First-principles data

| Formula | Space group | Theory | Result |
|---|---|---|---|
| InLiPdSc | No. 216 | GGA-PBE | volume 18 Å³/atom |
| Si5C2N4 | P31m | GGA-PBE | net magnetic moment 0.0 μB/atom |